crystal & system & method & remark & result \\
\hline
gas-phase reaction Al(CH3CH(CH3)O)(CH3)2 + cyclo[CH2SiH2CH2SiH2] → Al(CH2SiH2CH2SiH2CH3)(CH3CH(CH3)O)(CH3) & second reactant: a molecular model of a carbosilane ring of two Si; surface modeled: a low-k organosilicate & ωB97X-D3(BJ) & - & first reactant's reacting Al–C bond length 1.95 Å; first-reactant Mayer bond order for the Al–C bond that undergoes reaction 1.08; atomic charge of Al in the first reactant from Hirshfeld population analysis 0.61 e; d(Si–C) of the reacting bond in the second reactant 1.89 Å; Mayer bond order of the reacting Si-C bond in the second reactant 1.03; Hirshfeld partial charge on Si at the reaction site of the second reactant 0.34 e \\
hydroxylated monoclinic HfO2(-111), with 2.3 terminal OH and 2.3 bridging OH per nm² & reaction O-H* + ZnEt2 → O-ZnEt* + C2H6 (first ligand exchange), 1.31 nm² cell & r²SCAN+rVV10 & this method missed its lab check on barriers; a higher saddle may lie on the way & ΔE‡ (from the adsorbed state) 1.03 eV; E$_{TS}$ relative to separated reactants -0.57 eV; reverse barrier from the adsorbed products 1.32 eV; overall reaction barrier, maximum energy rise from any state to a subsequent state, including product desorption 1.03 eV \\